Within RPBE//r²SCAN+rVV10, the etch step (*O)3SiF + Cl2(g) → (*O)2SiClF + *OCl (Cl2 breaking the Si-O back bond) on amorphous SiO2 slab terminated with OH at an areal density of 4.1 nm⁻² (at the Si atom initially bonded to one F (1.58 Å) and three O (1.60, 1.61, 1.63 Å), 1.63 Å bond cleaved, 1.45 nm² surface cell) (remark: r2SCAN+rVV10 missed its lab check on barriers; a lower path may exist; one patch of a glass that a learned potential made; one site of one small amorphous model; the reference surface relaxed to a lower form; the surface is metastable, as it has a lower form) is found to have an energy barrier from the adsorbed reactants to the transition state of 2.96 eV, a saddle-point energy relative to the separated-reactant asymptote of 3.13 eV, a reverse activation barrier of 2.29 eV and a largest energy rise from any state to a later one on the reaction profile (overall barrier) of 3.13 eV.
gaseous MoH(SiH3O)Cl4 was studied in ωB97X-D3(BJ) (remark: a species has a lower, rearranged form), where its μ_tot equals 1.40 D.
the reaction Ru(tmm)(CO)3* → Ru(CH2C(CH)CH2)(CO)3* + H* on Ru(0001) precovered with 10.1 O per nm² (1.59 nm² cell, tmm: trimethylenemethane) was studied in harmonic transition-state theory on RPBE//rev-vdW-DF2 (remark: may be too fast, as any rise to the separated fragments isn't counted), where its log10 of the unblocked reaction probability per gas-surface encounter at 300 °C (no blocking by the layer) equals -25.8.
rock salt Ga0.75Sc0.25N with Gd on 12.5% of the cation sites (stress-free, one quasi-random Ga30Sc12Gd6N48 cell) was studied in r²SCAN+rVV10, where its effective coordination number of N equals 4.9 and its mean bond length at N sites equals 2.137 Å.
An O atom (bonded to 1 In, 1 Ga and 1 Zn; 3.42 Å from the defect) at an O vacancy (charge +2; the missing O was bonded to 2 In and 2 Zn; nearest metals Zn at 2.1 Å, In at 2.3 Å, In at 2.4 Å, Zn at 2.6 Å and Ga at 3.2 Å) in InGaZnO4 (amorphous) was studied in r²SCAN (remark: not checked against measurements; a learned potential made the glass; without the cell's charged background, about 0.2 eV higher per unit of positive charge; with the core hole its sign may differ), where its initial-state O 1s core-level binding energy shift relative to the O average in the defect-free film equals -0.07 eV and its ΔEB(O 1s, initial state) with respect to the same site in the defect-free cell equals 0.28 eV.
a vacancy on the bcc Mo(110) surface (bulk-truncated surface, enlarged supercell with 126 sites) was studied in RPBE (remark: not checked against measurements), where its formation energy referenced to the bulk equals 1.38 eV.
The reaction N-H* + Zr(NEtMe)4 → N-Zr(NEtMe)3* + HNEtMe (first ligand exchange) on β-Si3N4(0001) surface with 6.0 NH2/nm² and 6.0 NH/nm² (A = 1.50 nm² per surface cell) was studied in rev-vdW-DF2//r²SCAN+rVV10 (remark: not checked against measurements; includes a rearrangement after desorption), where its desorption energy of the volatile product equals -0.20 eV.
gaseous Fe(PF3)3 (name: tris(trifluorophosphine)iron) was studied in ωB97M-V without VV10//ωB97X-D3(BJ) (remark: not checked against measurements), where its electronic contribution to the mean static polarizability equals 15.3 Å3.
Within r²SCAN+rVV10//rev-vdW-DF2, CH3OH(a) → CH2OH(a) + H(a) on the Al-terminated (100) face of RuAl (remark: the same calculation in rev-vdW-DF2 missed its lab check) is found to have an activation energy from the adsorbed reactant of 1.49 eV and a transition-state energy referenced to the vapour-phase reactant of 0.64 eV.
Within RPBE//r²SCAN+rVV10, the ligand transfer O* + SOCl2 → O-SOCl* + Cl*, which hands Cl to a top Hf atom (originally bonded to 6 O) on pristine monoclinic HfO2(-111) (surface area of 1.31 nm² per cell) (remark: not checked against measurements) is found to have an adsorption energy E_ads prior to reaction, with negative values for exothermic adsorption of 0.14 eV.
Within ωB97M-V//ωB97X-D3(BJ), gaseous Ir(EtCp)(CO)2 (name: dicarbonyl(ethylcyclopentadienyl)iridium) is found to have a positive-ion energy change on relaxing from the neutral's geometry of -0.31 eV.
A gain peak (mostly the umbrella of CH3 bonded to Si) in the infrared difference spectrum (after less before, reacting groups only, field normal to the surface, 20 cm-1 line width) of the step O-H* + SiMe3(NMe2) → O-SiMe3* + HNMe2 on hydroxylated m-ZrO2(-111) with 4.5 bridging OH/nm² (in-plane cell area of 1.3 nm²) was studied in r²SCAN+rVV10 (remark: not checked against measurements; the product may have lower forms), where its height-matched single-line IR intensity gained per simulation cell equals 16 km/mol.
HF on the Si-terminated (111) surface of CoSi2 was studied in rev-vdW-DF2, where its zero-point energy change on adsorption (ΔZPE) equals 0.03 eV, its sum of net atomic Bader charges over the adsorbate equals -0.09 e, its work function change upon adsorption at one adsorbate per 1.12 nm² equals 0.58 eV and its highest unscaled harmonic adsorbate frequency ω_max equals 3518 1/cm.
the gas-phase proton-transfer reaction SiH3N(CH3)2 + HI → SiH3I + HN(CH3)2 was studied in PBE0-D3(BJ)//ωB97X-D3(BJ) (remark: the same calculation in ωB97M-V missed its lab check on activation energies), where its 298 K enthalpy of the transition structure for elementary step 2 of 2 on the singlet PES relative to infinitely separated reactants equals -32.5 kJ mol⁻¹.
AlCl-covered Pt(111) (in-plane cell area 1.29 nm²) was studied in rev-vdW-DF2 (remark: not checked against measurements), where its mean adsorption energy per adsorbate at 12.4 per nm² (negative values mean binding) equals -2.75 eV.
In_{Mg}-V_{Mg} in MgO [Fm-3m, no. 225] (in the lowest-energy configuration along its migration path) was studied in HSE (remark: a rival form or path lies close; not checked against measurements), where its lowest of the three principal elastic dipole components, charge -1, Fermi level pinned to the VBM (positive = lattice dilation) equals 7.5 eV, its elastic dipole tensor, middle principal component, q = -1, EF at VBM, positive if the defect expands the lattice equals 9.5 eV and its largest principal value of the elastic dipole tensor in charge state -1 with the Fermi level at the VBM (positive for lattice expansion) equals 9.5 eV.
single-layer CuInP2S6 with the CuInP2S6 structure (-4% in-plane biaxial strain, relaxation started from the polar phase, upward polarization) was studied in r²SCAN+rVV10 (remark: not checked against measurements), where its valence band edge Ev at the zone centre relative to the vacuum above the top surface equals -5.684 eV and its CBM energy at the Γ point referenced to the top-surface vacuum level equals -3.404 eV.
Within GGA-PBEsol, ruthenium on the Sc sublattice at the Σ5 (210)[001] symmetric tilt grain boundary in L1₂-ordered Al3Sc (0.89 solute atoms/nm²) (remark: not checked against measurements) is found to have a lowest segregation energy relative to the same kind of site in bulk Al3Sc (negative if bound) of -0.68 eV.
SiIN(CH3)2 adsorbed on Si-terminated TaSi2(10-12) was studied in rev-vdW-DF2, where its sum of net atomic Bader charges over the adsorbate equals -0.68 e, its work function change upon adsorption at one adsorbate per 1.53 nm² equals -0.38 eV and its highest unscaled harmonic adsorbate frequency ω_max equals 3034 1/cm.
the gas-phase dissociative electron attachment e⁻ + CHF=CF → C2F2 + H⁻ (parent molecule: 1,2-difluorovinyl radical) was studied in PBE0-D3(BJ)//ωB97X-D3(BJ) (remark: not checked against measurements), where its Eth (thermochemical, 0 K) equals 2.21 eV.
a free-standing (11-20)-cut membrane of corundum-structured Al2O3 (R-3c) comprising 6 cationic layers (orientation given for a 4.8 × 4.8 × 13.0 Å bulk cell, each surface carrying 5 adsorbed H2O per 36 Å²) was studied in r²SCAN+rVV10 (remark: not checked against measurements), where its ⟨M–O⟩ bond length of 4-coordinated surface O atoms equals 1.90 Å, its mean net Bader charge of surface O coordinated to 4 metal atoms equals -1.68 e, its mean OH–cation bond distance for surface OH with 1 cation neighbour equals 1.81 Å, its average Bader charge of surface OH bonded to 1 cation equals -0.80 e, its avg. M–OH bond length (surface OH, bound to 2 cations) equals 1.85 Å and its average q_Bader of surface OH bound to 2 cations equals -0.85 e.
Within rev-vdW-DF2, the reaction Ti(NH)I* → Ti(NH)* + I* on N/Ti-terminated TiN(100) is found to have a length of the breaking Ti-I bond in the transition state of 4.15 Å, a modulus of the imaginary harmonic frequency of the transition structure on a rigid slab of 7 1/cm, a net atomic Bader charges summed over the adsorbate in the transition state of -0.44 e and a change in forward activation energy on including zero-point energy of -0.02 eV.
An O atom (neighbours Ga at 1.91 Å (which has 4 O), In at 2.12 Å (5 O), In at 2.19 Å (5 O); H at 2.20 Å; 2.2 Å from the defect) at interstitial H (charge 0; as H on metal; nearest metals Zn at 1.7 Å, In at 2.2 Å, In at 2.8 Å, In at 3.0 Å and Ga at 3.2 Å) in amorphous In-Ga-Zn-O (In:Ga:Zn = 10:1:1) was studied in r²SCAN (remark: a learned potential made the glass; the structure isn't a minimum in HSE06; this form is never the stable one in HSE06), where its atomic s spin population ρs in the PAW sphere equals 0.007 electrons and its p-orbital spin population in the atom's PAW sphere equals 0.130 electrons.
The reaction Si-H* + SiH3Me → Si-SiH2Me* + H2 (SiH3Me = methylsilane) on silicon (100) surface, 2×1 dimer reconstruction, with one hydrogen atom on each dimer atom (surface cell area 1.18 nm², p = 10 Pa) was studied in transition-state theory on optB88-vdW//r²SCAN+rVV10 (remark: r2SCAN+rVV10 missed its lab check on sticking probabilities; with estimated vibrations), where its log10 of the net rate per site in s⁻¹ at 150 °C, for this reaction in the absence of competing ones equals -22.3, its log10 of the net rate per site in s⁻¹ at 250 °C, for this reaction in the absence of competing ones equals -17.8, its log10 of the net rate per site in s⁻¹ at 350 °C, for this reaction in the absence of competing ones equals -14.6 and its log10 of the net rate per site in s⁻¹ at 450 °C, for this reaction in the absence of competing ones equals -12.4.